Simulation summary

We ran r²SCAN+rVV10 on a 6-atom Ni cluster on graphene (lowest flat-lying form) and found that its d_min(Ni-Ni) in the cluster is 2.29 angstrom, its shortest distance to a surface C atom is 2.07 angstrom, its sum of the Bader charges of the cluster atoms is 1.08 e, its cluster net spin magnetic moment from Hirshfeld analysis is 4.4 μ_B and its E_adh (vs. isolated cluster at its as-adsorbed geometry, positive if bound) is 1.78 eV.
When a 3-atom Ni cluster on bare α-Al2O3(0001) (lowest heaped or upright form) is calculated with r²SCAN+rVV10 (remark: the heaped form may be barely stable, or a saddle), the d_min(Ni-Ni) in the cluster is 2.19 angstrom, the shortest distance to a surface O atom is 1.95 angstrom, the sum of the Bader charges of the cluster atoms is 0.00 e, the cluster net spin magnetic moment from Hirshfeld analysis is 2.3 μ_B and the E_adh (vs. isolated cluster at its as-adsorbed geometry, positive if bound) is 3.37 eV.
When Ni5 cluster on freestanding monolayer MoS₂ with one in 16 top S atoms missing (most favorable lying-down configuration) is calculated with r²SCAN+rVV10, the d_min(Ni-Ni) in the cluster is 2.34 angstrom, the shortest distance to a surface S atom is 2.07 angstrom, the sum of the Bader charges of the cluster atoms is 0.96 e, the cluster net spin magnetic moment from Hirshfeld analysis is 0.0 μ_B and the E_adh (vs. isolated cluster at its as-adsorbed geometry, positive if bound) is 11.04 eV.
We ran DFT-PBEsol on Ni_4 cluster adsorbed on bare tetragonal W₂N(001) adopting the β-Mo₂N structure (most favorable lying-down configuration) (remark: the surface is metastable, as it has a lower form) and found that its d_min(Ni-Ni) in the cluster is 2.42 angstrom, its shortest distance to a surface N atom is 1.85 angstrom, its sum of the Bader charges of the cluster atoms is -0.67 e, its cluster net spin magnetic moment from Hirshfeld analysis is 0.0 μ_B and its E_adh (vs. isolated cluster at its as-adsorbed geometry, positive if bound) is 12.18 eV.
When a supported Ni_4 cluster on bare WC(0001), W-terminated (most favorable lying-down configuration) is calculated with r²SCAN+rVV10, the d_min(Ni-Ni) in the cluster is 2.53 angstrom, the shortest distance to a surface W atom is 2.38 angstrom, the sum of the Bader charges of the cluster atoms is -1.45 e, the cluster net spin magnetic moment from Hirshfeld analysis is 0.0 μ_B and the E_adh (vs. isolated cluster at its as-adsorbed geometry, positive if bound) is 13.13 eV.
When Ru(0001)-supported Ni4 cluster (most favorable lying-down configuration) is calculated with r²SCAN+rVV10 (remark: the program warned about an electronic state), the d_min(Ni-Ni) in the cluster is 2.40 angstrom, the shortest distance to a surface Ru atom is 2.38 angstrom, the sum of the Bader charges of the cluster atoms is 0.08 e, the cluster net spin magnetic moment from Hirshfeld analysis is 2.8 μ_B and the E_adh (vs. isolated cluster at its as-adsorbed geometry, positive if bound) is 10.56 eV.
We ran r²SCAN+rVV10 on Ni6 adsorbed on single-layer 1T-HfS₂ (most stable isomer not lying flat on the surface) and found that its d_min(Ni-Ni) in the cluster is 2.41 angstrom, its shortest distance to a surface S atom is 1.99 angstrom, its sum of the Bader charges of the cluster atoms is 0.90 e, its cluster net spin magnetic moment from Hirshfeld analysis is 0.0 μ_B and its E_adh (vs. isolated cluster at its as-adsorbed geometry, positive if bound) is 10.68 eV.
When a 2-atom Ni cluster on W(110) (lowest flat-lying form) is calculated with r²SCAN+rVV10, the d_min(Ni-Ni) in the cluster is 2.48 angstrom, the shortest distance to a surface W atom is 2.39 angstrom, the sum of the Bader charges of the cluster atoms is -0.75 e, the cluster net spin magnetic moment from Hirshfeld analysis is 0.0 μ_B and the E_adh (vs. isolated cluster at its as-adsorbed geometry, positive if bound) is 7.94 eV.
When a 3-atom Ni cluster on Ti(0001) (lowest flat-lying form) is calculated with DFT-PBEsol (remark: the program warned about an electronic state; the slab's magnetism may be an artefact), the d_min(Ni-Ni) in the cluster is 2.49 angstrom, the shortest distance to a surface Ti atom is 2.29 angstrom, the cluster net spin magnetic moment from Hirshfeld analysis is 0.0 μ_B and the E_adh (vs. isolated cluster at its as-adsorbed geometry, positive if bound) is 12.80 eV.
We ran r²SCAN+rVV10 on a 4-atom Ni cluster on TiN(111) terminated by a complete O layer at the positions of the next N layer (most favorable lying-down configuration) (remark: an idealized termination) and found that its d_min(Ni-Ni) in the cluster is 2.26 angstrom, its shortest distance to a surface O atom is 1.86 angstrom, its sum of the Bader charges of the cluster atoms is 1.48 e, its cluster net spin magnetic moment from Hirshfeld analysis is 4.2 μ_B and its E_adh (vs. isolated cluster at its as-adsorbed geometry, positive if bound) is 4.77 eV.
When Ni_3 supported on single-layer h-BN (most favorable lying-down configuration) is calculated with r²SCAN+rVV10, the d_min(Ni-Ni) in the cluster is 2.21 angstrom, the shortest distance to a surface N atom is 2.02 angstrom, the sum of the Bader charges of the cluster atoms is 0.27 e, the cluster net spin magnetic moment from Hirshfeld analysis is 2.2 μ_B and the E_adh (vs. isolated cluster at its as-adsorbed geometry, positive if bound) is 1.27 eV.
When a 6-atom Ni cluster on bare β-Si3N4(0001) (lowest flat-lying form) is calculated with r²SCAN+rVV10 (remark: the surface is metastable, as it has a lower form), the d_min(Ni-Ni) in the cluster is 2.37 angstrom, the shortest distance to a surface N atom is 1.86 angstrom, the sum of the Bader charges of the cluster atoms is 1.68 e, the cluster net spin magnetic moment from Hirshfeld analysis is 3.3 μ_B and the E_adh (vs. isolated cluster at its as-adsorbed geometry, positive if bound) is 18.20 eV.